Simulation summary

PaRuZn2 (P21/m); r2SCAN; electrons per atom (filled shells, Zn 3d): 9.9; band centre from the Fermi level (filled shells, Zn 3d): -7.35 eV
ScTi2InN (P4/mmm); r2SCAN; electrons per atom (filled shells, Sc 3d): 1.8; band centre from the Fermi level (filled shells, Sc 3d): -2.33 eV; electrons per atom (filled shells, Ti 3d): 2.8; band centre from the Fermi level (filled shells, Ti 3d): -1.95 eV; electrons per atom (filled shells, In 5s): 1.2; band centre from the Fermi level (filled shells, In 5s): -6.60 eV
C₂₂H₂₄O₄S₂ (P1̄, no. 2); r2SCAN+rVV10; electrons per atom (filled shells, S 3p): 3.9; band centre from the valence band top (filled shells, S 3p): -2.20 eV
Ir3 La2 P4 Pt1 (P4̄m2, no. 115); r2SCAN; electrons per atom (filled shells, Pt 5d): 8.8; band centre from the Fermi level (filled shells, Pt 5d): -4.13 eV; electrons per atom (filled shells, P 3p): 3.5; band centre from the Fermi level (filled shells, P 3p): -4.93 eV
Cu4 Rb1 S3 (P4/mmm, no. 123); r2SCAN; electrons per atom (filled shells, Rb 4p): 6.0; band centre from the Fermi level (filled shells, Rb 4p): -11.51 eV; electrons per atom (filled shells, Cu 3d): 9.7; band centre from the Fermi level (filled shells, Cu 3d): -2.33 eV; electrons per atom (filled shells, S 3p): 5.0; band centre from the Fermi level (filled shells, S 3p): -4.06 eV
LiI (Fm-3m); r2SCAN+rVV10; electrons per atom (filled shells, I 5p): 5.7; band centre from the valence band top (filled shells, I 5p): -1.39 eV
La1 Na3 Np2 Se6 (C2/m, no. 12); r2SCAN+rVV10; electrons per atom (filled shells, La 5d): 1.8; electrons per atom (filled shells, La 4f): 0.2; band centre from the valence band top (filled shells, La 4f): -2.18 eV; electrons per atom (filled shells, Np 6d): 1.9; electrons per atom (filled shells, Np 5f): 4.2; band centre from the valence band top (filled shells, Np 5f): -0.73 eV
C₁₀H₁₂Br₄Cl₂CuN₂O (P1̄, no. 2); r2SCAN+rVV10; electrons per atom (filled shells, C 2p): 2.6; band centre from the valence band top (filled shells, C 2p): -5.69 eV; electrons per atom (filled shells, O 2p): 5.0; band centre from the valence band top (filled shells, O 2p): -4.55 eV; electrons per atom (filled shells, Br 4p): 5.6; band centre from the valence band top (filled shells, Br 4p): -1.39 eV
Au3 In1 Sr2 Zn4 (P4̄m2, no. 115); r2SCAN; electrons per atom (filled shells, In 5p): 3.1; band centre from the Fermi level (filled shells, In 5p): -2.66 eV
F3 K2 Mn1 O4 S1 (P2₁/c, no. 14); r2SCAN+U; electrons per atom (filled shells, O 2p): 4.9; band centre from the valence band top (filled shells, O 2p): -3.33 eV; electrons per atom (filled shells, F 2p): 5.7; band centre from the valence band top (filled shells, F 2p): -3.78 eV
Na6 O9 Se2 (Fm3̄m, no. 225); r2SCAN; electrons per atom (filled shells, Se 4p): 1.4; band centre from the valence band top (filled shells, Se 4p): -7.06 eV; electrons per atom (filled shells, O 2p): 5.0; band centre from the valence band top (filled shells, O 2p): -3.64 eV
Ga3 La1 Ni2 (Cmcm, no. 63); r2SCAN; electrons per atom (filled shells, Ga 4s): 1.1; band centre from the Fermi level (filled shells, Ga 4s): -7.05 eV; electrons per atom (filled shells, Ga 4p): 2.2; band centre from the Fermi level (filled shells, Ga 4p): -3.42 eV